DFT results

At the r2SCAN meta-GGA level, a Ga atom (bonded to 4 O at 1.79 to 1.87 Å) in amorphous InGaZnO4 of low density (5.53 g/cm³) (defect-free, quenched sample 3) (remark: such values missed their lab check; a learned potential made the glass) shows a ⁷¹Ga C_Q of -16.9 MHz and an EFG tensor asymmetry of 0.49.